Zn$_{4}$ZrTi$_{3}$N$_{8}$ (P3m1)
functional: r²SCANh
calculated bandgap: 2.2 eV

Mg$_{4}$Ta$_{2}$WAu$_{5}$ (P4/mmm)
functional: PBEsol
calculated bandgap: 0.0 eV

CaPb4Se5 (I4/m), temperature: 600, bands: hse06, carriers: electrons, doping: 19
functional: r²SCAN's bands fitted to HSE06's (with spin-orbit coupling)
SOC-included HSE06 gap of the input bands: 0.91 eV

Y2Au2In (P4/mbm)
functional: r2SCAN
magnetization M: 0.0 μ_B/atom